DFT results

CdTl₂GeTe₄ [I-42m], (1 1 0) facet by r2SCAN+rVV10 => ionization energy 4.48 eV